Calculated properties

L21 Ni2VGa
functional: r2SCAN+D4
spin moment of Ni: 0.00 μB
spin moment of V: 0.00 μB

millerite (NiS)
functional: PBE+U
spin moment of Ni: 1.47 μB
measured: NiS (P63/mmc): ordered moment = 1.5 μB (for Ni, just below the first-order magnetic transition)

Ni3 S2 (space group R32, no. 155)
functional: revPBE+D3
remark: D3 may have made this false
spin moment of Ni: 0.00 μB

rutile-type NiF2
functional: optB86b-vdW
spin moment of Ni: 1.59 μB
measured: ordered moment = 2 μB (rutile, for Ni)